Simulation summary

| crystal | symmetry | functional | result |
|---|---|---|---|
| B2PN | Cm | GFN1-xTB (tight binding) | m_e* 1.56 m_e |
| Sn3PbTe4 | Pm-3m | PET-OMAD-S (machine-learned potential) | isotropic shear modulus μ (Hill approximation) 21.30 GPa; aggregate Young's modulus Y (VRH) 54.69 GPa; highest phonon frequency at q = 0 for the cell used in the calculation 85.59 cm⁻¹; ΔE_mix vs. Fm-3m PbTe and Fm-3m SnTe 4.108 meV atom⁻¹; polycrystalline Poisson's ratio ν (Hill average) 0.284; polycrystalline P-wave velocity 3.165 km/s |
| cubic perovskite potassium trifluorozincate | - | GGA-PBE | computed bandgap 3.87 eV |
| EuGe2-type CaSi2 | P-3m1 | GGA-PBE | electronic DOS in a window of about ±0.2 eV centered on the Fermi energy 0.182 states/eV per atom; mean Fermi velocity ⟨v_F⟩ 6.364 10⁵ m/s; Drude ħω_p (rms average over x, y and z) 3.072 eV; intraband plasma frequency ω_p (E ∥ ab) 3.325 eV; bare c-axis plasma frequency ω_p,c 2.490 eV; product of resistivity and electron mean free path, averaged over directions 35.41 10⁻¹⁶ Ω m² |